Calculated properties

- diamond cubic elemental silicon, zinc–copper defect pair (Zn<sub>Si</sub>–Cu<sub>i</sub>), charge 0, spin 1/2, about Cs symmetry, nucleus: Si with 4 Si at 2.35 to 2.36 Å, 3.86 Å from the atom with the most spin, mean of 2 alike: PBEsol on HSE06 geometries (remark: the isotropic part lacks core polarization) isotropic hyperfine interaction with the ²⁹Si nucleus -9.23 MHz, A<sub>dip</sub>(²⁹Si) (A∥ = A<sub>iso</sub> + 2A_dip) -3.17 MHz